copper [Fm-3m, No. 225], (111) cleavage with H occupying interstitial sites on the fracture plane, 18.09 H per nm² or 1 per primitive cell of the plane, neutral cell, cut between atomic planes 2.06 Å apart; PBEsol on rescaled r²SCAN geometries (remark: not checked against measurements); change in the rigid work of separation per H atom (from the pure crystal's): -0.34 eV; peak traction (in rigid separation, estimated at r2SCAN's peak opening): 18.0 GPa; relative change in the peak traction (from the pure crystal's, estimated at r2SCAN's peak opening): -24.1 %
carbon [Fd-3m, No. 227], (111) cleavage with H occupying interstitial sites on the fracture plane, 18.24 H per nm² or 1 per primitive cell of the plane, neutral cell, cut between atomic planes 1.54 Å apart; r²SCAN+rVV10 on r²SCAN geometries (remark: not checked against measurements; the guests by themselves already part the crystal); change in the rigid work of separation per H atom (from the pure crystal's): -3.98 eV; peak traction (in rigid separation, estimated at r2SCAN's peak opening): 2.15 GPa; relative change in the peak traction (from the pure crystal's, estimated at r2SCAN's peak opening): -98.0 %